Simulation summary

| crystal | symmetry | system | theory | remark | result |
|---|---|---|---|---|---|
| HfV2O6 | C2/m | Fe substituting for V, 1 in 6 | r²SCAN | - | net spin magnetization integrated over the cell 9 μB; maximum site-projected spin moment 3.792 μB |
| SrH4O2I2 | C2/m | Se-on-I substitution, site fraction 1/6 | r2SCAN+rVV10 | - | net spin magnetization integrated over the cell 1 μB; maximum site-projected spin moment 0.588 μB |
| CaCoF5 | C2/c | Sr substituting for Ca, 1 in 4 | PBEsol | not the ground state | net spin magnetization integrated over the cell 16 μB; maximum site-projected spin moment 3.048 μB |
| TiSn3S8 | P-3m1 | Sb-on-S substitution (site 3 of 4), site fraction 1/24 | r2SCAN+D3(BJ) | doubtful: the moment doesn't fit the electron count, so bands are partly filled on this k-mesh | net spin magnetization integrated over the cell 0.751 μB; maximum site-projected spin moment 0.155 μB |
| LiFeO3 | R-3 | Co substituting for Fe, 1 in 8 | PBEsol | - | net spin magnetization integrated over the cell 1 μB; maximum site-projected spin moment 2.096 μB |
| Mg2Ga3AlO8 | C2/m | neutral Ga vacancy (6-fold site), 28-atom host supercell | PBEsol | - | net spin magnetization integrated over the cell 3 μB; maximum site-projected spin moment 0.510 μB |
| MoF5 | C2/c | neutral Ar interstitial, 36-atom cell | rVV10 | - | net spin magnetization integrated over the cell 6 μB; maximum site-projected spin moment 0.979 μB |
| Mg3GaAlN4 | Cc | neutral Mg vacancy (site 1 of 3), 36-atom host supercell | BEEF-vdW | doubtful: the moment doesn't fit the electron count, so bands are partly filled on this k-mesh | net spin magnetization integrated over the cell 0.742 μB; maximum site-projected spin moment 0.102 μB |
| NbAu2 | P6/mmm | Co-on-Nb substitution, site fraction 1/9 | HSE06 | doubtful | net spin magnetization integrated over the cell 1.899 μB |
| Co2Ag3Cu3 | R-3m | Ni substituting for Cu (next to 6 Co and 6 Cu), 16.7% Ni | PBEsol | doubtful: differences from other cells or methods may come from unequal k-meshes, smearings or other settings | net spin magnetization integrated over the cell 7.329 μB |
| Cs2AgNbSe4 | Fddd | Sn-on-Nb substitution, site fraction 1/4 | OFR2 | - | net spin magnetization integrated over the cell 1.007 μB; maximum site-projected spin moment 0.080 μB |
| InCoF6 | R-3 | neutral Co vacancy, 32-atom cell | HISS | - | net spin magnetization integrated over the cell 15 μB; maximum site-projected spin moment 3.403 μB |
| CsNa2As | Pmmn | Cd-on-Na substitution, site fraction 1/16 | BLYP | doubtful | net spin magnetization integrated over the cell 0.000 μB; maximum site-projected spin moment 0.000 μB |
| tavorite-type HFeSO5 | C2/c | neutral O vacancy (site 2 of 3), 32-atom cell | r²SCAN | not the ground state | net spin magnetization integrated over the cell 20 μB; maximum site-projected spin moment 4.110 μB |
| RuCo2Ni3Al6 | Pmm2 | neutral Ni vacancy (next to 8 Al, 5 Ni and 1 Ru), 24-atom cell | PBEsol | doubtful | net spin magnetization integrated over the cell 0.276 μB; maximum site-projected spin moment 0.231 μB |
| ScIn2N3 | Immm | neutral In vacancy, 30-atom host supercell | MS-B86bl | - | net spin magnetization integrated over the cell 3 μB; maximum site-projected spin moment 0.318 μB |